First-principles data

- AlPb₂PS₆ (Fm3̄m, #225): PET-MAD-S 1.6 (machine-learned potential) enthalpy of formation -0.28 eV atom⁻¹